Crystal	Space group	System	Theory	Remark	Result
magnesium hafnate	R3c	neutral vacancy on the hafnium sublattice, 40-atom cell, chemical potentials of the pure elements	MACE-MPA-0 (machine-learned potential)	-	defect formation enthalpy ΔHf 15.84 eV
Al3BN4	P-42m	neutral vacancy on the aluminum sublattice (site 2 of 2), (001) biaxial strain ε = +2.4%, 32-atom cell, relative to the pure elements	PBE	doubtful: it includes the strain energy of another functional's geometry	defect formation enthalpy ΔHf 7.24 eV
Zn2SeS	P3m1	(11-20)-oriented surface, 3.9 Å slab	r2SCAN	-	average nearest-neighbor distance ⟨dNN⟩ 2.293 angstrom; extent of the slab's atomic coordinates along the surface normal 2.451 angstrom; shortest interatomic distance d_min 2.244 angstrom
W2MoSi6	C2/m	nickel incorporated on the silicon sublattice (next to 2 Mo, 5 Si and 3 W), 1 out of 30	r2SCAN	-	density of states within about 0.4 eV of the Fermi energy 0.258 states/eV per atom
Si	-	(001) film, about 10 Å thick	PBEsol	doubtful	density of states within about 0.2 eV of the Fermi energy 0.388 states/eV per atom
Ga4Sb3As	P-43m	-	PBE	doubtful: it includes the strain energy of another functional's geometry	mixing energy relative to GaAs and GaSb in the F-43m structure 19.48 meV/atom
H2Al2S3O	-	nanosheet	PBE	doubtful	ionization potential 4.94 eV
TiNi3As4	P-3m1	Hf substituting for Ti, 1 in 4	PET-OMat-S (machine-learned potential)	-	energy of substitution -0.01 eV
YGa2	P6/mmm	neutral vacancy on the yttrium sublattice, 24-atom host supercell	r2SCAN	-	mean outward displacement of first-shell atoms from the defect site 0.003 angstrom; greatest distance moved by any host atom 0.025 angstrom
LaMn2Ir2As12	C2/m	-	HSE06	-	net magnetization 0.06 μB/atom
Ga3AsP2O12	C2	-	LDA	doubtful	harmonic mean of the directional hole effective masses 3.501 m_0
Al2In6Sb7As	Cm	-	PBEsol0	doubtful: it includes the strain energy of another functional's geometry	mixing energy relative to In8Sb7As and Al8Sb7As in the Fmm2 structure 2.216 meV/atom